{"formula": "CoNiAl₂", "sg": "No. 123", "case": "under an applied pressure of 6 GPa", "xc": "DFT-PBEsol", "V/N [Å³/atom]": 11}
{"formula": "Li₂AgSn", "sg": "No. 216", "xc": "DFT (LDA)", "density of states within about 0.2 eV of the Fermi energy [states/eV per atom]": 0.262, "mean Fermi velocity ⟨vF⟩ [10⁵ m/s]": 10.14}
{"formula": "CuO (cupric oxide)", "sg": "No. 131", "case": "(001) in-plane biaxial strain of -1.5%", "xc": "CHGNet 0.3.0 (machine-learned potential)", "E_strain [meV per atom]": 2.468, "mean biaxial stress (tension positive) [GPa]": -2.266}
{"formula": "BaNi₂As₂", "sg": "No. 12", "xc": "CHGNet 0.3.0 (machine-learned potential)", "V/N [Å³/atom]": 20}